Calculated properties

| Formula | Space group | Case | Theory | Remark | Segregation energy (on the lowest site in or beside the fault, negative if bound, from the side of the polar fault on which the guest's energy is lower) [eV] |
|---|---|---|---|---|---|
| SiC | P6₃mc, no. 186 | interstitial lithium at a (0001) single Shockley-type stacking fault, (3,1) in Zhdanov notation,, 4H polytype, Zhdanov stacking sequence running towards the silicon face, in the +1 charge state | PBEsol on r²SCAN geometries | not checked against measurements | 0.009 |